[r²SCAN with HSE06 band edges] Si(001) contacted by V3B2 (remark: this method failed its lab check): electron barrier = 0.51 eV, hole barrier = 0.61 eV
[r²SCAN] substitutional S on the As site at the Ag(110)/GaAs(110) interface, sheet concentration of 2.2×10¹⁴ atoms/cm² (remark: a lone dopant may differ; an idealized interface; this method failed its lab check on Si and Ge): electron barrier = 0.56 eV, hole barrier = 0.40 eV
[r²SCAN+rVV10 with HSE06 band edges] ZnF2(100) covered by Ag3Sn(001) (remark: this method failed a lab check: a barrier's change between two metals on one substrate): electron barrier = 0.42 eV, hole barrier = 5.73 eV
[r²SCAN with HSE06 band edges] TiIr3 on Si(111) (remark: this method failed its lab check): electron barrier = 0.55 eV, hole barrier = 0.57 eV
[r²SCAN with HSE06 band edges] GaN(000-1) contacted by PdZn (remark: this method failed its lab check): electron barrier = 1.81 eV, hole barrier = 1.34 eV
[r²SCAN with HSE06 band edges] TaNi3 on BP(110) (remark: this method failed its lab check): electron barrier = 1.36 eV, hole barrier = 0.58 eV
[r²SCAN with HSE06 band edges] ZnTe(110) contacted by PtGe (remark: this method failed a lab check: a barrier's change between two contacts on one III–V crystal; this method failed a lab check: a barrier's change between two nitrides or other such compounds on Si or Ge): electron barrier = 1.11 eV, hole barrier = 0.85 eV
[r²SCAN with HSE06 band edges] H-terminated diamond(111) contacted by TiAl3 (remark: this method failed its lab check): electron barrier = 4.78 eV, hole barrier = 0.52 eV
[r²SCAN+rVV10 with HSE06 band edges] Te(10-10) covered by Cu(110) (remark: this method failed a lab check: a barrier's change between two metals on one substrate): electron barrier = 0.08 eV, hole barrier = 0.34 eV
[r²SCAN+rVV10 with HSE06 band edges] Cmcm CrB(021) on Pbcn CaNb2O6(110) (remark: this method failed a lab check: a barrier's change between two metals on one substrate): electron barrier = 0.74 eV, hole barrier = 4.54 eV
[r²SCAN with HSE06 band edges] InGaAs2(001) contacted by Cr3Si (remark: this method failed a lab check: a barrier's change between two contacts on one III–V crystal; this method failed a lab check: a barrier's change between two nitrides or other such compounds on Si or Ge): electron barrier = -0.04 eV, hole barrier = 0.56 eV
[r²SCAN with HSE06 band edges] VSb2 on Ge(110) (remark: this method failed its lab check): electron barrier = 0.47 eV, hole barrier = 0.19 eV
[r²SCAN+rVV10 with HSE06 band edges] Mg2SiO4(101) covered by CoGe2(110) (remark: this method failed a lab check: a barrier's change between two metals on one substrate): electron barrier = 3.50 eV, hole barrier = 3.28 eV
[r²SCAN+rVV10 with HSE06 band edges] K2SiF6(110) covered by Ni3C(10-14) (remark: this method failed a lab check: a barrier's change between two metals on one substrate): electron barrier = 3.79 eV, hole barrier = 6.42 eV
[r²SCAN+rVV10 with HSE06 band edges] KBr(110) (rock salt structure)/Ag(001) interface: electron barrier = 2.11 eV [measured: Ag on KBr: Schottky barrier for electrons 4.3 eV (single crystal, evaporated Ag contact, photoelectric threshold and Fowler analysis, internal photoemission)]
[r²SCAN+rVV10 with HSE06 band edges] MgO(001) (rock salt structure)/Zr(0001) interface: electron barrier = 2.10 eV
[r²SCAN with HSE06 band edges] AlAs(001) contacted by ZrPt3 (remark: this method failed its lab check): electron barrier = 0.95 eV, hole barrier = 1.04 eV
[r²SCAN with HSE06 band edges] 4H-SiC(000-1) contacted by TiMn2 (remark: this method failed its lab check): electron barrier = 1.56 eV, hole barrier = 1.57 eV
[r²SCAN with hybrid band edges] Hf0.9Mg0.1O1.38N0.35/SiGe stack (remark: a learned potential made the glass; this method failed its lab check): electron barrier = 1.628 eV, hole barrier = 2.249 eV
[r²SCAN+rVV10 with HSE06 band edges] Y2Si2O7(111) (thortveitite structure)/Ca(111) interface: electron barrier = 0.80 eV
[r²SCAN+rVV10 with HSE06 band edges] SrAgP(10-12) covered by Ti5Te4(110) (remark: this method failed a lab check: a barrier's change between two metals on one substrate): electron barrier = 0.87 eV, hole barrier = 0.08 eV
[r²SCAN with HSE06 band edges] Ga on AlP(110) (remark: this method failed a lab check: a barrier's change between two contacts on one III–V crystal; this method failed a lab check: a barrier's change between two nitrides or other such compounds on Si or Ge): electron barrier = 0.88 eV, hole barrier = 1.38 eV
[r²SCAN+rVV10 with HSE06 band edges] InGaN2(010) [wurtzite (10-10)] covered by Ni(111) (remark: this method failed a lab check: a barrier's change between two metals on one substrate): electron barrier = 0.12 eV, hole barrier = 1.48 eV
[r²SCAN+rVV10 with HSE06 band edges] P-3m1 Sb2Te(0001) on Fd-3m MgSc2S4(110) (remark: this method failed a lab check: a barrier's change between two metals on one substrate): electron barrier = 0.19 eV, hole barrier = 2.41 eV
[r²SCAN with HSE06 band edges] Si(111) contacted by HfNi2Si2 (remark: this method failed its lab check): electron barrier = 0.54 eV, hole barrier = 0.58 eV
[r²SCAN with HSE06 band edges] Si(111) contacted by Lu3Si5, with segregated Ga (remark: this method failed its lab check): electron barrier = 0.65 eV, hole barrier = 0.47 eV
[r²SCAN with HSE06 band edges] Cr3Ge on InP(110) (remark: this method failed its lab check): electron barrier = 0.17 eV, hole barrier = 1.17 eV
[r²SCAN with HSE06 band edges] GaSb(001) contacted by Tb (remark: this method failed a lab check: a barrier's change between two contacts on one III–V crystal; this method failed a lab check: a barrier's change between two nitrides or other such compounds on Si or Ge; 4f levels left out): electron barrier = -0.10 eV, hole barrier = 0.64 eV
[r²SCAN with HSE06 band edges] 4H-SiC(000-1) contacted by Sc3RuC4 (remark: this method failed its lab check): electron barrier = 1.21 eV, hole barrier = 1.93 eV
[r²SCAN with HSE06 band edges] InP(001) contacted by TiPt3 (remark: this method failed its lab check): electron barrier = 0.31 eV, hole barrier = 1.02 eV
[r²SCAN with HSE06 band edges] SiGe(001) contacted by VIr3 (remark: this method failed its lab check): electron barrier = 0.62 eV, hole barrier = 0.41 eV
[r²SCAN with HSE06 band edges] Na on CdTe(001) (remark: this method failed a lab check: a barrier's change between two contacts on one III–V crystal; this method failed a lab check: a barrier's change between two nitrides or other such compounds on Si or Ge): electron barrier = -0.47 eV, hole barrier = 1.71 eV